{"compound": "InGaZnO4 in a low-density amorphous state at 5.53 g/cm³", "system": "O atom (bonded to 2 In and 2 Zn; 3.02 Å from the defect) at an O vacancy holding one H (charge +1; as H on metal; the missing O was bonded to 1 In and 2 Ga; nearest metals Ga at 1.7 Å, In at 2.2 Å, Ga at 2.5 Å, Zn at 3.0 Å and Ga at 3.5 Å)", "method": "r²SCAN", "remark": "not checked against measurements; a learned potential made the glass; without the cell's charged background, about 0.2 eV higher per unit of positive charge; with the core hole its sign may differ", "initial-state oxygen 1s core-electron binding energy minus its mean value in the film without defects [eV]": -0.38, "O 1s BE shift (initial state only, same atom, defective minus pristine) [eV]": 0.08}